As measured, SiC (4H, P63mc) has a hole mass of 1 m_e (density-of-states). According to DFT (LDA), SiC [P3m1] has a hole effective mass mh* harmonically averaged over directions of 0.584 m₀.
At the SevenNet-0 (machine-learned potential) level, Ir₃Co₄Rh [P4mm, #99] shows a volume per atom of 12.6 Å³ per atom.